Simulation summary

Formula  Symmetry  Theory  Average vibrational frequency of the sulfur atoms [cm^-1]
C10H12FeN6O2PdS4  P-1  r²SCAN+rVV10  261